PBEsol gives Cd4Mg2Se3Te3 (No. 156) (at 3 GPa) a (V − V0)/V0 of -5.824 %.
AM05 gives Cu3LiSi2 (No. 164) a ΔHf of 0.21 eV/atom.